N_i in zinc-blende carborundum (M_tot = 1 μ_B at q = 0, M_tot = 0 μ_B at q = -1) was studied in r²SCAN (remark: the carrier changes its orbital on the way; one charge would lose its carrier to a band; from an extrapolated curve; such barriers missed their lab check, and real ones can be far lower), where its Marcus capture barrier (electron capture at charge 0) equals 0.25 eV and its Marcus capture barrier (hole capture at charge -1) equals 0.27 eV.